Calculated properties

HSE06 on r²SCAN geometries predicts that an O atom (bonded to 2 In and 2 Ga; 3.22 Å from the defect) at interstitial H (charge -1; as H on metal; nearest metals Ga at 1.6 Å, In at 2.5 Å, In at 2.8 Å, In at 3.1 Å and Ga at 3.2 Å) in a-InGaZnO4 (remark: such values missed their lab check; a learned potential made the glass; usually not the lowest form at this charge) has a C_Q(¹⁷O) of 3.87 MHz.